Formula & Case & Method & Remark & Result \\
\hline
non-crystalline In–Ga–Zn oxide with [In]:[Ga]:[Zn] = 4:2:3 & Zn atom (bonded to 4 O; 3.40 Å from the defect) at an O vacancy (charge 0; the missing O was bonded to 1 In, 1 Ga and 1 Zn; nearest metals Ga at 1.5 Å, In at 1.7 Å, Zn at 2.3 Å, In at 3.2 Å and Zn at 3.4 Å) & HSE06 on r²SCAN geometries & such values missed their lab check; a learned potential made the glass & ⁶⁷Zn NMR quadrupolar coupling parameter C_Q -22.6 MHz \\
melt-quenched amorphous InGaZnO$_4$ (quench rate 270 K/ps) & Zn atom (bonded to 4 O; 3.67 Å from the defect) at an O vacancy holding one H (charge +1; as H on metal; the missing O was bonded to 2 In, 1 Ga and 1 Zn; nearest metals In at 2.0 Å, Zn at 2.2 Å, In at 2.8 Å, Ga at 3.3 Å and Ga at 3.5 Å) & DFT (r2SCAN) & such values missed their lab check; a learned potential made the glass; includes a lasting rearrangement of the glass & ⁶⁷Zn NMR quadrupolar coupling parameter C_Q 17.8 MHz; quadrupole asymmetry parameter η 0.83 \\